Simulation summary

compound; symmetry; functional; remark; energy of mixing from Tl2LiMnH6 and Rb2LiMnH6 in the P-3m1 structure [meV/atom]
RbTlLiMnH6; P3m1; LDA; doubtful: it includes the strain energy of another functional's geometry; -1.907